Simulation summary

monoclinic K3LaY2Se6 in No. 12 | r2SCAN+rVV10 shifted to the HSE06 gap | index of refraction at 589 nm for light polarized perpendicular to the ab-plane 2.29 | refractive index for 589 nm light polarised parallel to the b-axis 2.45 | index of refraction along a at a wavelength of 589 nm 2.45
monoclinic Y4SbAsSe2 in No. 10 | r2SCAN+rVV10 | enthalpy of formation -1.85 eV/atom
hexagonal CsCmO2 in No. 194 | DFT-r2SCAN | magnitude of CQ(O) 0.021 MHz | highest-frequency O NQR line 0.006 MHz
monoclinic Pd6CuZn3 in No. 11 | DFT-r2SCAN | density of states at the Fermi energy 0.20 per eV per atom
La5RuGe2 in Pbam | DFT-r2SCAN | reflectivity at 450 nm 50 % | reflectivity at 550 nm 49 % | reflectivity at 633 nm 51 % | reflectivity at 650 nm 52 %
triclinic C16H16BClFeO3 in No. 2 | r2SCAN+rVV10 | number of electrons in occupied 2p states per C atom 2.8 | band center ε_2p − E_VBM of occupied C states -4.62 eV | number of electrons in occupied 2p states per O atom 4.4 | band center ε_2p − E_VBM of occupied O states -5.45 eV | number of electrons in occupied 3p states per Cl atom 5.3 | band center ε_3p − E_VBM of occupied Cl states -2.89 eV
orthorhombic ScAu5Zn6 in No. 71 | DFT-r2SCAN | real part ε1 of the complex permittivity for 633 nm light -15 | ε2 at 633 nm 31
C15 NpRu2 | DFT-r2SCAN | average partial charge on neptunium by Bader partitioning 1.20 e | average partial charge on ruthenium by Bader partitioning -0.60 e